First-principles data

Crystal	Case	Theory	Remark	Bond dissociation energy at 0 K [eV]
gas-phase dissociation La(NH2)(NMe2)2 → La(NH2)(NMe2) + NMe2	-	PBE0-D3(BJ)//ωB97X-D3(BJ)	not checked against measurements	3.33
gas-phase dissociation MoCpCl2 → MoCl2 + Cp	-	CCSD(T)//ωB97X-D3(BJ)	not checked against measurements	3.95
gas-phase dissociation SbH2(OtBu) → SbH2 + OtBu	-	PBE0-D3(BJ)//ωB97X-D3(BJ)	not checked against measurements	2.58
gas-phase dissociation SeCl(OSiMe3) → SeCl + OSiMe3	-	B2GP-PLYP-D3(BJ)//ωB97X-D3(BJ)	not checked against measurements	2.91
gas-phase dissociation LaPhCl2 → LaCl2 + Ph	-	ωB97M-V//ωB97X-D3(BJ)	not checked against measurements	3.48
gas-phase dissociation Cu(acac)(py) → Cu(acac) + pyridine	acac: acetylacetonato, py: pyridine	B2GP-PLYP-D3(BJ)//ωB97X-D3(BJ)	not checked against measurements	1.44
gas-phase dissociation Si(NMe2)2(OH) → Si(NMe2)2 + OH	-	CCSD(T)//ωB97X-D3(BJ)	not checked against measurements	3.43
gas-phase dissociation YH(tBu)2 → YH(tBu) + tBu	-	ωB97M-V//ωB97X-D3(BJ)	not checked against measurements	2.54